Simulation summary

| crystal | case | functional | remark | binding energy of the Mo 3d5/2 photoemission line (zero at the Fermi level, calibrated using one measured line) [eV] | ΔEB(Mo 3d5/2) relative to the substrate line [eV] |
|---|---|---|---|---|---|
| uncovered (110) face of molybdenum | surface Mo atom (bonded to H and 10 Mo; level with the adsorbate-free surface's top heavy atom) beside reacted AlHMe2 (split into CH3Al (on Mo), H (on Mo) and CH3 (on Mo)), areal coverage of 0.89 per square nanometer | PBEsol ΔSCF on r2SCAN+rVV10 geometries | its lab check passed, but had no case like this; other products may be lower | 227.73 | -0.17 |